Task: estimate the r²SCAN+rVV10 shifted to the HSE06 gap result for C2H6MgO6 (magnesium formate dihydrate) (P21/c).
Answer: E_onset (direct absorption, α = 1/μm) 7.13 eV, calculated absorption threshold measured from the band-gap energy 0.19 eV, E_onset (direct absorption, α = 10/μm) 7.52 eV, 589 nm absorption coefficient due to k-conserving transitions 0.00 per μm and ideal solar cell efficiency for a 0.5 μm thick absorber with direct absorption only 0.0 %

Q: What does r²SCAN+rVV10 shifted to the HSE06 gap give for Li2AgBiBr6 (C2)?
A: The E_onset (direct absorption, α = 1/μm) is 3.63 eV, the calculated absorption threshold measured from the band-gap energy is 0.02 eV, the E_onset (direct absorption, α = 10/μm) is 3.82 eV, the 589 nm absorption coefficient due to k-conserving transitions is 0.00 per μm and the ideal solar cell efficiency for a 0.5 μm thick absorber with direct absorption only is 0.7 %.

Task: estimate the r²SCAN shifted to the HSE06 gap result for ferroelectric cesium dihydrogen phosphate.
Answer: E_onset (direct absorption, α = 1/μm) 8.24 eV, calculated absorption threshold measured from the band-gap energy 1.17 eV, E_onset (direct absorption, α = 10/μm) 8.99 eV, 589 nm absorption coefficient due to k-conserving transitions 0.00 per μm and ideal solar cell efficiency for a 0.5 μm thick absorber with direct absorption only 0.0 %

Task: estimate the r²SCAN shifted to the HSE06 gap+SOC result for CsNaPtF6 (P312).
Answer: E_onset (direct absorption, α = 1/μm) 5.49 eV, calculated absorption threshold measured from the band-gap energy 0.72 eV, E_onset (direct absorption, α = 10/μm) 7.66 eV, 589 nm absorption coefficient due to k-conserving transitions 0.00 per μm and ideal solar cell efficiency for a 0.5 μm thick absorber with direct absorption only 0.0 %

Task: estimate the r²SCAN shifted to the HSE06 gap result for K2SnF6 (potassium hexafluorostannate) (P42/mnm).
Answer: E_onset (direct absorption, α = 1/μm) 8.25 eV, calculated absorption threshold measured from the band-gap energy 0.40 eV, E_onset (direct absorption, α = 10/μm) 8.65 eV, 589 nm absorption coefficient due to k-conserving transitions 0.00 per μm and ideal solar cell efficiency for a 0.5 μm thick absorber with direct absorption only 0.0 %

Task: estimate the r²SCAN+U shifted to the HSE06 gap result for Cs6Cr2O7 (P21/c).
Answer: E_onset (direct absorption, α = 1/μm) 3.45 eV, calculated absorption threshold measured from the band-gap energy 0.03 eV, E_onset (direct absorption, α = 10/μm) 3.80 eV, 589 nm absorption coefficient due to k-conserving transitions 0.00 per μm and ideal solar cell efficiency for a 0.5 μm thick absorber with direct absorption only 1.3 %

Task: estimate the r²SCAN+rVV10 shifted to the HSE06 gap result for C11H7ClFN3O (P-1).
Answer: E_onset (direct absorption, α = 1/μm) 4.25 eV, calculated absorption threshold measured from the band-gap energy 0.10 eV, E_onset (direct absorption, α = 10/μm) 4.58 eV, 589 nm absorption coefficient due to k-conserving transitions 0.00 per μm and ideal solar cell efficiency for a 0.5 μm thick absorber with direct absorption only 0.0 %

Task: estimate the r²SCAN+rVV10 shifted to the HSE06 gap result for C6H11NO3S (C2).
Answer: E_onset (direct absorption, α = 1/μm) 5.90 eV, calculated absorption threshold measured from the band-gap energy 0.28 eV, E_onset (direct absorption, α = 10/μm) 7.37 eV, 589 nm absorption coefficient due to k-conserving transitions 0.00 per μm and ideal solar cell efficiency for a 0.5 μm thick absorber with direct absorption only 0.0 %